DFT results

Formula	Method	Remark	Activation barrier with respect to the separately adsorbed reactants [eV]
reaction ZrI2* + H* → ZrI* + HI* on Si-terminated ZrSi2(021) (axes c < a < b)	r2SCAN+rVV10//rev-vdW-DF2	the same calculation in rev-vdW-DF2 missed its lab check; probably too high; only an estimate, as no saddle converged	2.54